SiO2(101) (α-cristobalite, 4.9 single silanols/nm²), band of the O-H stretch of weakly hydrogen-bonded OH bonded to Si (one mode per cell) at the reacting site after the step Hf-O-H* + SiMe3(NMe2) → Hf-O-SiMe3* + HNMe2 (earlier: HfCl4 binds at O-H and loses Cl as HCl, then H2O replaces the grafted group's Cl with OH, releasing HCl (three times)), 1.6 nm² cell / rev-vdW-DF2 (remark: another conformer than in r2SCAN+rVV10; the product may have lower forms) / average length of the stretching bonds 0.981 Å